Simulation summary

| compound | symmetry | system | theory | remark | result |
|---|---|---|---|---|---|
| short-circuited TaC(111)/wz-GaN(0001)/TaC(111) heterostructure with each electrode terminated by its Ta plane | - | 8 cation planes thick, rock-salt TaC strained to fit the film, single domain, planes counted from the interface that the polarization points away from | r2SCAN+rVV10 | not checked against measurements; an interface reacted | cation ⟨q_Bader⟩ in cation layer 7 1.35 e; cation ⟨q_Bader⟩ in cation layer 8 0.27 e |
| low-density amorphous InGaZnO4 (5.53 g/cm³) | - | In atom (bonded to 6 O at 2.07 to 2.48 Å), quenched, defect-free, sample ID 8 | r2SCAN | such values missed their lab check, which had only other elements; a learned potential made the glass | C_Q(¹¹⁵In) -311 MHz; EFG asymmetry parameter η 0.58 |
| α-quartz SiO2(0001) surface bearing 9.7 geminal silanols per nm², with 3.5 OH per nm² then replaced by Cl | - | removal of one surface atom as SiCl4(g), surface unit cell of 1.44 nm² | HSE06//r2SCAN+rVV10 | not checked against measurements; an upper bound | minimum removal energy over the sites sampled, any ligands coming from the surface 7.07 eV |
| cyclo[C(C)CHCHC(CC)CHCH]* → cyclo[C(C)CCHC(CC)CHCH]* + H* on Ru(0001) | - | - | r2SCAN+rVV10//rev-vdW-DF2 | not checked against measurements | ΔE of reaction with adsorbates at infinite separation 0.34 eV |
| bare, unpassivated (001) surface of the monoclinic polymorph of HfO2 | - | surface Hf atom (bonded to 5 O, and to Cl of the adsorbate; 0.8 Å below the adsorbate-free surface's top heavy atom; Hf-O 1.98 to 2.53 Å, Hf-adsorbate Cl 2.57 Å) beside reacted BCl3 (split into BCl2 (on Hf and O) and Cl (on Hf)), θ = 0.95 nm⁻² | r2SCAN ΔSCF on r2SCAN+rVV10 geometries | its lab check passed, but had no case like this; the surface is metastable, as it has a lower form; its calibration, in a metal, may not carry over; other products may be lower; less sure for a transition metal in a compound | Hf 4f7/2 BE (vs. E_vac of the adsorbate-free surface, one-point calibration to experiment) 21.99 eV |
| Mo (molybdenum) | Im-3m | nitrogen atoms inserted at random interstitial positions, defect-to-lattice-site ratio 12.0:100 | PBEsol | - | typical nearest-neighbor distance d(N–N) 3.50 angstrom; typical shortest N–Mo distance for each N atom 1.97 angstrom; typical nearest-neighbor distance d(Mo–Mo) 2.61 angstrom |
| Si (elemental silicon) | - | (Mn_i–B_Si) defect complex, charge +1, spin 5/2, about C3v symmetry, nucleus: B with 4 Si at 2.09 to 2.18 Å and 1 Mn at 2.21 Å, part of the defect, 2.21 Å from the atom with the most spin | HSE06 | in a test radical the isotropic part was over 25% off the all-electron value | smallest-magnitude principal value of the ¹¹B hyperfine tensor -4.15 MHz; boron-11 HFC principal value (second largest in magnitude) -6.80 MHz; largest-magnitude principal value of the ¹¹B hyperfine tensor -6.80 MHz; core-polarization contribution to the ¹¹B isotropic hyperfine coupling constant -0.89 MHz |
| clean GaAs(001)-c(4×4)β | - | reaction H2O(g) → OH* + H* (dissociative adsorption) at the two atoms of one dimer (bare As and bare As), the dimer is the middle one of its block, 1.28 nm² cell | r2SCAN+rVV10 | - | ΔZPE‡ (transition state minus adsorbed state) -0.13 eV; zero-point correction to E_TS, with the separated reactants as the zero of energy -0.08 eV; zero-point vibrational contribution to ΔE_ads in the pre-reaction state 0.04 eV; change in the product's energy relative to the separated reactants on including ZPE -0.03 eV |